Simulation summary

[r²SCAN+rVV10] slab model of the antipolar orthorhombic Pbca Hf0.5Zr0.5O2 (211) surface (free-standing, 5 cation layers), indexing basis (a, b, c) = (10.0, 5.2, 5.1) Å, interleaved Hf and Zr planes, ε_∥ = -3% (biaxial), both faces bare (remark: not checked against measurements; the k-mesh can miss a band edge): ionisation energy (face with the higher vacuum level) = 7.32 eV, ionisation energy (face with the lower vacuum level) = 6.65 eV, electron affinity (face with the higher vacuum level) = 3.21 eV, electron affinity (face with the lower vacuum level) = 2.54 eV, theoretical band gap (counting any surface states) = 4.1 eV